{"formula": "(001)Si/SiO2 structure (model no. 2)", "case": "O atom (bonded to 2 Si at 1.61 Å with an angle of 128°; 2.3 Å from the defect's centre; 0.1 Å into the amorphous SiO2 from the interface) at a regular Si-Si bond with added Cl (charge 0; spin moment 1 μB; 1.0 Å into the Si from the interface) in a stack", "xc": "HSE", "remark": "one small model of the interface; the named bond stays whole, and another breaks", "oxygen partial atomic charge (IAO scheme, ground state) [e]": -0.92}
{"formula": "amorphous Al2O3 on an amorphous InGaZnO4 substrate", "case": "O atom (bonded to 3 Al at 1.75 to 1.89 Å; 2.7 Å from the defect's centre; 2.6 Å into the amorphous Al2O3 from the interface) at an O vacancy with 2 N in place of 2 O beside it (charge +2; 0.6 Å into the amorphous Al2O3 from the interface) in a stack", "xc": "HSE", "remark": "one small model of the interface; includes a wider rearrangement of the stack; an unsure alignment; atoms move off their sites", "oxygen partial atomic charge (IAO scheme, ground state) [e]": -0.88}
{"formula": "SiO2 on the {0001} faces of 4H-SiC", "case": "O atom (bonded to 2 Si at 1.59 to 1.60 Å with an angle of 133°; 3.0 Å from the defect's centre; 1.8 Å into the amorphous SiO2 from the interface at the C face (000-1) of 4H-SiC) at a C dangling bond (backed by three Si) with added F (charge 0; 0.2 Å into the 4H-SiC from the interface at the C face (000-1) of 4H-SiC) in a stack", "xc": "HSE", "remark": "one small model of the interface", "oxygen partial atomic charge (IAO scheme, ground state) [e]": -0.90}
{"formula": "amorphous HfO2 on amorphous SiO2", "case": "O atom (bonded to 3 Hf at 2.05 to 2.37 Å; 5.3 Å from the defect's centre; 2.5 Å into the amorphous HfO2 from the interface) at interstitial H (charge -1; 1.8 Å into the amorphous SiO2 from the interface) in a stack", "xc": "HSE", "remark": "one small model of the interface", "oxygen partial atomic charge (IAO scheme, ground state) [e]": -0.79}
{"formula": "orthorhombic Hf0.5Zr0.5O2(100) on amorphous SiO2", "case": "O atom (bonded to 1 Si at 1.58 Å and 1 Hf at 2.07 Å with an angle of 97°; 4.7 Å from the defect's centre; 0.5 Å into the amorphous SiO2 from the interface) at an O vacancy (charge 0; 3.0 Å into the orthorhombic Hf0.5Zr0.5O2 from the interface) in a stack", "xc": "HSE", "remark": "one small model of the interface; the alloy is an ordered stand-in", "oxygen partial atomic charge (IAO scheme, ground state) [e]": -0.88}
{"formula": "monolayer WS2 capped with amorphous HfO2", "case": "O atom (bonded to 3 Hf at 2.00 to 2.18 Å; 2.4 Å from the defect's centre; 4.1 Å into the amorphous HfO2 from the interface) at an O vacancy (charge +1; spin moment 1 μB; 3.2 Å into the amorphous HfO2 from the interface) in a stack", "xc": "HSE06 on HSE06+D3(BJ) geometries", "remark": "one small model of the interface", "oxygen partial atomic charge (IAO scheme, ground state) [e]": -0.77}
{"formula": "Hf0.5Zr0.5O2/SiO2/(001) Si heterostructure", "case": "O atom (bonded to 3 Zr at 2.04 to 2.48 Å; 2.4 Å from the defect's centre; 3.7 Å into the amorphous Hf0.5Zr0.5O2 from the SiO2/Hf0.5Zr0.5O2 interface nearest the channel's lower face) at an O vacancy (charge 0; 2.8 Å into the amorphous Hf0.5Zr0.5O2 from the SiO2/Hf0.5Zr0.5O2 interface nearest the channel's lower face) in a stack", "xc": "HSE", "remark": "one small model of the interface", "oxygen partial atomic charge (IAO scheme, ground state) [e]": -0.80}
{"formula": "amorphous HfO2 on an amorphous InGaZn4O7 substrate", "case": "O atom (bonded to 1 Al at 1.82 Å, 1 Ga at 1.89 Å and 1 In at 2.08 Å; bonded to the added Al; 3.3 Å into the amorphous InGaZn4O7 from the interface) at Al on Zn's site with added H (charge +2; 3.6 Å into the amorphous InGaZn4O7 from the interface) in a stack", "xc": "HSE", "remark": "one small model of the interface", "oxygen partial atomic charge (IAO scheme, ground state) [e]": -0.86}